DFT results

1. Bi2S2BrCl in Pmn21: GW (G0W0@PBE) computed band gap 2.57 eV
2. NiPtSi$_{2}$Ti$_{2}$ in #11: WC computed band gap 0.00 eV
3. stibnite Sb2S3 in Pnma, sheet, 1 layer: LDA computed band gap 1.17 eV; vs experiment: bulk Sb2S3 (Pnma): band gap = 1.7 eV (0 K)
4. Sb4SeTe5 in C2/m, (010) surface, 8.5 Å film: MS2 computed band gap 0.69 eV
5. Mg$_{2}$N$_{4}$SiSn in #82, (100) surface, 4.7 Å thick: LDA computed band gap 0.77 eV
6. Na$_{2}$Te, (110)-oriented film, thickness of about 8 Å, with substitution of the outermost Na by Li: HSE06@PBE computed band gap 2.80 eV
7. AlIn$_{3}$N$_{4}$ in #215: PBE+D3 computed band gap 0.49 eV
8. SnGe2 in P3m1: r²SCAN computed band gap 0.00 eV